Simulation summary

Q: What does DFT (r2SCAN) give for TiTaH3 (Cmme)?
A: The magnetization M is 0.00 μB per atom.

Task: estimate the r2SCAN+U result for lithium nickel manganese oxide (Li2NiMnO4) (No. 12).
Answer: magnetization M 0.00 μB per atom

Task: estimate the DFT (r2SCAN) result for 1T-zirconium diselenide.
Answer: magnetization M 0.00 μB per atom

Q: What does DFT (r2SCAN) give for lithium rhodium hydride (Li3RhH4) (No. 139)?
A: The magnetization M is 0.00 μB per atom.

Q: What does DFT (r2SCAN) give for Al2Te3 (Imm2)?
A: The magnetization M is 0.00 μB per atom.

Task: estimate the r2SCAN+rVV10 result for Ca4Tl3F2 (I4/mmm).
Answer: magnetization M 0.00 μB per atom

Q: What does hybrid DFT (HSE06) give for Cr2NiSe2S2 (No. 12)?
A: The magnetization M is 0.00 μB per atom.

Q: What does DFT (r2SCAN) give for rubidium protactinium tantalum oxide (Rb7PaTa6O21) (No. 146)?
A: The magnetization M is 0.00 μB per atom.